Calculated properties

With DFT (PBEsol), we obtain for Cd1 O4 Zn3 in P4/mmm (remark: without LO-TO splitting) an ω_max(Γ) of 508 cm-1.

Calculations on MgInAlO4 in Imma (-2.25% biaxial strain in the (001) plane, other dimensions held) with r2SCAN meta-GGA yield an electron band mass of 0.34 m_e.